Simulation summary

r2SCAN+rVV10 run on C12H18Cl2N2O2 (P-1, triclinic) finished: hole effective mass at 18 degrees from the direction perpendicular to the ab plane = 12 m_e, hole eff. mass (14° from [110]) = 20 m_e
r2SCAN+rVV10 run on C24H32N10O10Zn (P-1, triclinic) finished: effective hole mass along a direction 2 degrees from the crystallographic b axis = 7.9 m_e
r2SCAN meta-GGA run on lithium calcium fluoride Li2Ca5F12 (C2/m, monoclinic) finished: mh* (∥ b) = 1.6 m_e
r2SCAN+rVV10 run on rubidium silver selenide RbAgSe (P6_3/mmc, hexagonal) finished: hole effective mass in the ab plane = 0.29 m_e, c-axis hole mass mh,c = 5.8 m_e